DFT results

1. low-density amorphous InGaZnO₄ (4.75 g/cm³), O atom (bonded to 1 Ga and 2 Zn; 2.88 Å from the defect) at an O vacancy holding one H (charge +1; as H on metal; the missing O was bonded to 2 In and 1 Ga; nearest metals Ga at 1.7 Å, In at 2.0 Å, In at 2.4 Å, Ga at 3.3 Å and Zn at 3.8 Å): r2SCAN meta-GGA (remark: such values missed their lab check; a learned potential made the glass) quadrupole coupling C_Q of ¹⁷O 4.55 MHz, field-gradient asymmetry η 0.81